With PBEsol on rescaled r2SCAN geometries, we obtain for a freestanding 0.76 nm (111) film of CoSi (P2_13) (top surface Co-terminated (cut 0.71 Å above the next Si layer), bottom surface different, 12 atomic layers, ordered N coverage of 3 nm⁻² on top only, 300 K, I ∥ [1-21]) (remark: not checked against measurements; functionals differ widely on its moments) a Sharvin conductance per unit width with EF shifted by -0.2 eV of 2.47 G₀/nm, a Sharvin conductance per unit width with EF shifted by -0.1 eV of 2.60 G₀/nm, a Sharvin conductance per unit width with EF shifted by +0.1 eV of 2.39 G₀/nm and a Sharvin conductance per unit width with EF shifted by +0.2 eV of 2.07 G₀/nm.
With rev-vdW-DF2, we obtain for N2 on CO/Rh(111) at a precoverage of 9.9 CO/nm² (A = 1.01 nm²) a net QTAIM charge on the adsorbate of -0.06 e, an adsorption-induced work function change of -0.07 eV and a top harmonic vibrational frequency of the adsorbed species of 2219 cm^-1.